compound  symmetry  system  method  result
NaBaP$_{3}$O$_{9}$  #19  T = 600 K  DFT (r2SCAN)  lattice thermal conductivity (a) 0.58 W/(m K)
Ag$_{3}$Au$_{2}$In  #15  -  DFT (r2SCAN)  field gradient Vzz (Au) -16.1 ×10²¹ V/m²; field gradient's asymmetry (Au) 0.35; quadrupole coupling size (Au) 213 MHz; highest NQR line (Au) 109 MHz
Hf$_{5}$BN$_{4}$  #87  -  DFT (r2SCAN)  width of hyperbolic range 0.00 eV
TaNb$_{6}$Ir  #65  -  DFT (r2SCAN)  field gradient Vzz (Ir) -0.87 ×10²¹ V/m²; field gradient's asymmetry (Ir) 0.70
BaScPd  #129  -  DFT (r2SCAN)  states at Fermi level 0.68 per eV per atom; unenhanced Sommerfeld coefficient 4.80 mJ/(mol K²)
CsAuBr4  P21/c  197Au Mössbauer spectrum  r2SCAN+rVV10  quadrupole splitting (Au) 0.52 mm/s; field gradient Vzz (Au) 4.70 ×10²¹ V/m²; field gradient's asymmetry (Au) 0.52
RbEu$_{2}$Cl$_{6}$  #162  -  r2SCAN+rVV10  mean Bader charge (Rb) 0.88 e; mean Bader charge (Eu) 1.86 e; mean Bader charge (Cl) -0.77 e
CuCd$_{2}$GaSe$_{4}$  #121  valence-band holes  HSE06 + SOC  highest power factor over relaxation time (with a coefficient of at least 100 microvolt per K, 300 K) 7.3 ×10¹⁰ W/(m K² s)
YCrSi2  Cmcm  -  r2SCAN + SOC  orbital moments (spins along b, Cr) -0.009 μB; orbital moments (spins along a, Cr) -0.010 μB
Nb$_{3}$Mn$_{2}$Al$_{3}$  #71  -  r2SCAN + SOC  orbital moments (spins along b, Mn) 0.012 μB; orbital moments (spins along a, Mn) 0.006 μB
Pt$_{2}$CuZn$_{8}$  #71  -  DFT (r2SCAN)  field gradient Vzz (Pt) -4.28 ×10²¹ V/m²; field gradient's asymmetry (Pt) 0.56
In2TeO6  P321  interstitial O  r2SCAN with HSE06 band edges  transition level below conduction band (0/-2) 0.09 eV
ScTiAu$_{6}$  #25  -  r2SCAN + SOC  orbital moments (spins along a, Sc) 0.005 μB
Zr$_{2}$Mn$_{2}$In  #65  -  r2SCAN + SOC  magnetic anisotropy constant 0.084 MJ/m³; magnetic anisotropy energy 0.026 meV per magnetic atom; magnetic anisotropy field 0.23 T; magnetic hardness parameter 0.36; bound on the energy product 125 kJ/m³
iridium diselenide (IrSe$_{2}$)  #62  193Ir Mössbauer spectroscopy  DFT (r2SCAN)  quadrupole splitting (Ir) 1.87 mm/s; field gradient Vzz (Ir) 11.3 ×10²¹ V/m²; field gradient's asymmetry (Ir) 0.68
CaScFe2Si2C  Cm  -  r2SCAN + SOC  magnetic anisotropy constant 0.039 MJ/m³; magnetic anisotropy energy 0.013 meV per magnetic atom
BaGaSnH  #156  T = 600 K  DFT (r2SCAN)  four phonon percent of heat carrying phonons scattering 25
CaAu$_{4}$Cd$_{2}$  #139  197Au Mössbauer spectroscopy  DFT (r2SCAN)  quadrupole splitting (Au) 1.26 mm/s; field gradient Vzz (Au) 11.4 ×10²¹ V/m²; field gradient's asymmetry (Au) 0.49
SnGe$_{4}$Te$_{4}$Se  #160  -  HSE06 + SOC  undoped conductivity over relaxation time (c, 300 K) 4.3e-05 ×10¹⁸ per Ω m s; undoped conductivity over relaxation time (c, 600 K) 0.038 ×10¹⁸ per Ω m s; undoped conductivity over relaxation time (c, 900 K) 0.47 ×10¹⁸ per Ω m s
CeAc2CrO6  Fm-3m  -  r2SCAN+U  electrons per atom (filled shells, Ce 4f) 1.3; band centre from the Fermi level (filled shells, Ce 4f) -0.93 eV
Hf$_{4}$IrAs  #124  -  DFT (r2SCAN)  quadrupole coupling size (Ir) 413 MHz; highest NQR line (Ir) 206 MHz
Mn$_{2}$Ni$_{5}$Zn$_{2}$  #12  -  r2SCAN + SOC  orbital moments (spins along b, Mn) 0.016 μB; orbital moments (spins along [0.06 0 1], Mn) 0.017 μB
Y$_{2}$Cr$_{2}$O$_{7}$  #88  -  r2SCAN + SOC  orbital moments (spins along a, Cr) -0.029 μB
Nb$_{5}$Rh$_{4}$Ir  #123  -  DFT (r2SCAN)  field gradient Vzz (Ir) 5.15 ×10²¹ V/m²; field gradient's asymmetry (Ir) 0.00; quadrupole coupling size (Ir) 102 MHz; highest NQR line (Ir) 50.9 MHz